Calculated properties

compound  space group  case  method  lattice strain Δd/d0 of the (0001) planes [%]
LuMo6S8  R-3  -1.2% biaxial strain in the (0001) plane  DFT-LDA  0.794
Ta2NbN3  P-6  ε_biax = -0.5% in the (0001) plane  GGA-PBEsol  0.238
ZrTe2  P-3m1  ε_biax = +2% in the (0001) plane  PBE+D3(BJ)  -0.938
SrCu4As2  R-3m  ε_biax = -3% in the (0001) plane  r2SCAN meta-GGA  2.192
InGaAsSb  R3m  ε_biax = +2.4% in the (0001) plane  GGA-PBE  -1.281
Hg4ZnSe5  R3m  -1% biaxial strain in the (0001) plane  GGA-PBEsol  0.874
Be5Sc  P6/mmm  ε_biax = -0.5% in the (0001) plane  r2SCAN meta-GGA  0.170
Ga2Al3PSb4  R3m  -1% biaxial strain in the (0001) plane  r2SCAN meta-GGA  0.504
HfSnSSe3  P3m1  ε_biax = +1.5% in the (0001) plane  PBE+D3(BJ)  -0.876
TaMoS4  P-6m2  ε_biax = +1.2% in the (0001) plane  PBE+D3(BJ)  -0.289
GaBP2  R3m  -2% biaxial strain in the (0001) plane  GGA-PBE  0.671
Zn5C2Te  P-62m  ε_biax = -2% in the (0001) plane  GGA-PBE  0.524
Ti3TaCo12  R-3m  ε_biax = +2.4% in the (0001) plane  DFT-LDA  -1.333
AlB3N2P2  P3m1  ε_biax = +2.4% in the (0001) plane  r2SCAN+D3(BJ)  -0.079
NbVN2  P3m1  +0.5% biaxial strain in the (0001) plane  GGA-PBE  -0.210
In2PAs  R3m  ε_biax = +1.5% in the (0001) plane  GGA-PBEsol  -0.899
β-Si3N4  -  ε_biax = -0.8% in the (0001) plane  GGA-PBEsol  0.358
WMo3N4  P63mc  +2% biaxial strain in the (0001) plane  r2SCAN meta-GGA  -1.301
W3HfS8  P-6m2  -3% biaxial strain in the (0001) plane  PBE+D3(BJ)  0.890
HfZrMo4N6  P312  ε_biax = -0.5% in the (0001) plane  r2SCAN meta-GGA  0.248
GaAlSeS  P3m1  ε_biax = -1.2% in the (0001) plane  PBE+D3(BJ)  0.619
KNaI2  R-3m  ε_biax = -3% in the (0001) plane  GGA-PBEsol  2.986
MgCuZn4O6  P3m1  ε_biax = +1.5% in the (0001) plane  GGA-PBE  -1.550
Si3As3N  P6_3/m  ε_biax = -1.5% in the (0001) plane  r2SCAN meta-GGA  1.412